Calculated properties

Q: What does LAK on r2SCAN geometries give for a Ga atom (bonded to 4 O; 2.94 Å from the defect) at interstitial H (charge -1; as H on metal; nearest metals In at 1.8 Å, In at 2.0 Å, Ga at 2.7 Å, Ga at 2.9 Å and Ga at 3.0 Å) in amorphous In-Ga oxide (In:Ga = 1:2) (remark: such values missed their lab check; a learned potential made the glass; usually not the lowest form at this charge)?
A: The gallium-71 quadrupolar coupling C_Q is 15.8 MHz.

Task: estimate the r²SCAN result for a Ga atom (bonded to 4 O; 3.96 Å from the defect) at interstitial H (charge +1; as a hydroxyl; nearest metals Ga at 2.3 Å, Ga at 2.6 Å, Ga at 2.7 Å, Ga at 3.1 Å and Ga at 3.3 Å) in gallium zinc oxide (amorphous, 2 Ga per 1 Zn) (remark: such values missed their lab check; a learned potential made the glass; includes a lasting rearrangement of the glass).
Answer: gallium-71 quadrupolar coupling C_Q -14.3 MHz and asymmetry ηQ of the quadrupole coupling tensor 0.10

Task: estimate the HSE06 on r2SCAN geometries result for a Ga atom (bonded to 4 O; 3.77 Å from the defect) at an O vacancy (charge +2; the missing O was bonded to 3 Ga; nearest metals Ga at 1.7 Å, Ga at 2.1 Å, Ga at 2.2 Å, Ga at 2.5 Å and Ga at 3.3 Å) in amorphous In-Ga oxide (In:Ga = 1:5) (remark: such values missed their lab check; a learned potential made the glass).
Answer: gallium-71 quadrupolar coupling C_Q -12.7 MHz

Task: estimate the r²SCAN result for a Ga atom (bonded to 4 O at 1.84 to 1.86 Å) in amorphous Ga-Zn oxide (Ga:Zn = 5:1) (defect-free, quenched sample 7) (remark: such values missed their lab check; a learned potential made the glass).
Answer: gallium-71 quadrupolar coupling C_Q -18.6 MHz and asymmetry ηQ of the quadrupole coupling tensor 0.22

Q: What does r²SCAN give for a Ga atom (neighbours O at 1.82, 1.84 and 1.88 Å; H at 1.58 Å; nearest metal Ga at 3.03 Å; 1.58 Å from the defect) at an O vacancy holding one H (charge +1; as H on metal; the missing O was bonded to 3 Ga; nearest metals Ga at 1.7 Å, Ga at 1.9 Å, Ga at 2.3 Å, Ga at 3.0 Å and Ga at 3.7 Å) in amorphous Ga2O3 (remark: such values missed their lab check; a learned potential made the glass)?
A: The gallium-71 quadrupolar coupling C_Q is -11.3 MHz and the asymmetry ηQ of the quadrupole coupling tensor is 0.71.

Task: estimate the r²SCAN result for a Ga atom (bonded to 5 O at 1.86 to 2.06 Å) in amorphous In-Ga-Zn oxide (In:Ga:Zn = 1:4:1) (defect-free, quenched sample 6) (remark: such values missed their lab check; a learned potential made the glass).
Answer: gallium-71 quadrupolar coupling C_Q -15.5 MHz and asymmetry ηQ of the quadrupole coupling tensor 0.28